Simulation summary

Formula & Symmetry & Case & Functional & Share of their size that disordered spins keep [%] \\
\hline
NiFeB2 & Amm2 & transition: Néel & r2SCAN & 97 \\